Computed values

According to r2SCAN+rVV10, W2Mo3Te6Cl6 (P1, No. 1) has a calculated energy gap of 0.90 eV.

At the r2SCAN meta-GGA level, CaSn2P2 (P63/mmc) shows a calculated energy gap of 0.81 eV.

At the r2SCAN meta-GGA level, Ti8Co16Ga3Ge4C2 (R-3m, No. 166) shows a magnetic moment per atom of 0.45 μB per atom.

According to r2SCAN meta-GGA, Pa3Au (Cccm, No. 66) has a crystallographic density Dx of 15.58 g cm⁻³, an energy relative to competing phases of 256 meV atom⁻¹, a cohesive energy of 5.61 eV atom⁻¹ and a DOS(EF) of 1.93 per eV per atom.